First-principles data

compound & symmetry & theory & atomic volume [Å^3/atom] \\
\hline
Cd$_3$MgCu$_2$O$_6$ & P31m, trigonal & LDA & 13.4 \\